Calculated properties

## ZrHfCS [R3m, rhombohedral], neutral zirconium vacancy (V_Zr), 28-atom cell, from the pure elements
HSE results
remark: doubtful: it includes the strain energy of another functional's geometry
E_f: 5.10 eV

## Li2NaSb [Fm-3m, cubic], neutral lithium-on-antimony antisite defect (Li_Sb), 32-atom cell, from the pure elements
MS0 results
E_f: 3.79 eV

## In5AlAs3Sb3 [Pm], neutral In vacancy (site 2 of 5), 24-atom cell, from the pure elements
GGA-PBEsol results
remark: doubtful
E_f: 2.43 eV

## Sr3PbTe4 [Pmmm], neutral H interstitial, 32-atom cell, from the pure elements
r²SCAN results
E_f: 1.76 eV

## CrTi3C4 [R-3m, rhombohedral], neutral carbon vacancy (V_C) (next to 6 Ti), 32-atom cell, from the pure elements
GGA-PBEsol results
E_f: 0.89 eV

## Mn4CrW [F-43m, cubic], neutral tungsten-on-manganese antisite defect (W_Mn), 24-atom cell, from the pure elements
r²SCAN results
remark: doubtful: the cells may differ in a second way, such as a distortion that only some of them made, so their differences needn't come from the stated change
E_f: 0.17 eV

## Mo2WTa2S10, neutral tungsten-on-tantalum antisite defect (W_Ta) (site 1 of 2) in a sheet, 30-atom cell, from the pure elements
r2SCAN+D3(BJ) results
E_f: 0.82 eV

## ZrSHBr, neutral zirconium vacancy (V_Zr) in a sheet, 48-atom cell, from the pure elements
PET-OMat-S (machine-learned potential) results
E_f: 4.51 eV

## ZnV2N [R-3m, rhombohedral], neutral nitrogen vacancy (Vac_N), 28-atom cell, from the pure elements
LDA results
remark: doubtful: it includes the strain energy of another functional's geometry
E_f: 4.00 eV

## LiKBr2 [Cmcm, orthorhombic], neutral bromine vacancy (V_Br) (4-fold site), 32-atom cell, from the pure elements
PET-OMat-S (machine-learned potential) results
E_f: 3.71 eV

## Bi3ScS6 [P21/m, monoclinic], neutral bismuth vacancy (V_Bi) (site 1 of 3), 40-atom cell, from the pure elements
r²SCAN results
E_f: 2.46 eV

## Sn2Ca6O [Fm-3m, cubic], neutral oxygen vacancy (V_O), 36-atom cell, from the pure elements
GGA-PBEsol results
E_f: 6.56 eV